First-principles data

Compound; Symmetry; Case; Functional; Remark; Result
wurtzite GaN with Lu on 8.33% of the cation sites; -; (0001) film at -3% biaxial strain, one quasi-random Ga44Lu4N48 cell, uniform polarization reversal through the layered hexagonal structure; HSE06 on r2SCAN+rVV10 geometries; not checked against measurements; ΔEsw (switching barrier) 612.5 meV per formula unit
LiMgPdSb; F4̄3m; r2SCAN-relaxed structure; DFT (PBEsol); the lattice has imaginary phonons at 295 K in one or more functionals; ρλ at constant λ 41.8 ×10⁻¹⁶ Ω m²
TiSi₂(001) (C54, bare) vs. HfO₂ (amorphous, 6.7 OH/nm²); -; "initial uptake of tetrakis(dimethylamido)hafnium after the inhibitor (dimethylamino)trimethylsilane (100 Pa; a full layer wherever it stays), precursor supplied at 10 Pa"; transition-state theory on rev-vdW-DF2//r2SCAN+rVV10 (no better than guessing on published processes); "this method missed its lab check on sticking probabilities; first steps on ideal surfaces, not a film's selectivity; one patch of a glass that a learned potential made; the limits are for a further step that takes 1 s or no time; the slab has a lower form; this approach missed its lab check on selectivity; uptake on HfO2 is rough; uptake on TiSi2(001) is rough"; "lower end of the estimated range of log10 of the TiSi₂(001) versus HfO₂ uptake-rate ratio at 150 °C -9.0; lower end of the estimated range of log10 of the TiSi₂(001) versus HfO₂ uptake-rate ratio at 250 °C 8.0; upper estimate of the log10 relative uptake rate, TiSi₂ (001) versus HfO₂, at 150 °C 4.0; upper estimate of the log10 relative uptake rate, TiSi₂ (001) versus HfO₂, at 250 °C 18.4"
reactant complex of the gas-phase reaction HfCp2Cl2 + SiH(OSiH3)3 → Hf(Si(OSiH3)3)Cp2Cl + HCl; -; "singlet; second reactant: a molecular model of a hydride; surface modeled: silica"; PW6B95-D3(BJ)//ωB97X-D3(BJ); not checked against measurements; 298 K enthalpy referenced to the isolated reactants -33.8 kJ/mol
a shorted capacitor of tetragonal (P4mm) PbTiO3 (001) between SrO-ended SrRuO3(001) electrodes; -; 17 cation planes thick, ending in TiO2, cubic perovskite SrRuO3 strained to fit the film, abrupt single-domain model, with Zr in place of all the outermost cations at its top interface, polarized toward the top interface; RPBE on r2SCAN+rVV10 geometries; "the same calculation in HSE06 missed its lab check; sensitive to spin; a band edge is near the Fermi level in r2SCAN+rVV10, so carriers may spill into the film"; "electron Schottky barrier height with polarization pointing away from the interface 1.47 eV; n-type Schottky barrier with polarisation pointing towards the interface 0.07 eV; Φp (P pointing away from the interface) 0.24 eV; hole SBH at the interface on the head side of the polarization vector 1.64 eV"
Ru; P6₃/mmc; substrate-free layer, 1.71 nm thick, parallel to the (0001) plane, 8-atomic-layer film with current flowing along [112̄0] at 300 K; DFT (r2SCAN); not checked against measurements; "ballistic electrical conductance per unit width with a rigid -0.2 eV shift of the Fermi level 34.3 G₀/nm; ballistic electrical conductance per unit width with a rigid -0.1 eV shift of the Fermi level 33.4 G₀/nm; ballistic electrical conductance per unit width with a rigid +0.1 eV shift of the Fermi level 33.7 G₀/nm; ballistic electrical conductance per unit width with a rigid +0.2 eV shift of the Fermi level 35.1 G₀/nm"
the gas-phase dissociation Zr(OtBu) → Zr + OtBu; -; -; r2SCAN-D4//ωB97X-D3(BJ); "not checked against measurements; an atom's spin-orbit lowering may be too small"; bond dissociation energy D_0 4.85 eV
slab model of the orthorhombic Pca21 ZrO₂ (001) surface (free-standing, 6 cation layers); -; polar axis c, 1×2 cell, with 2 × (OH⁻ added on the positive face and H⁺ added on the negative face), doped with 2 N for O and 1 O vacancy per 53 Å² cell, dopants in the outermost cation layer at the polarization's negative face; r2SCAN on r2SCAN+rVV10 geometries; "the same calculation in r2SCAN+rVV10 missed its lab check; the doped film is only metastable with the dopants in the middle"; dopant segregation energy ΔE_seg from the middle of the film (negative when favoured) -1.155 eV per N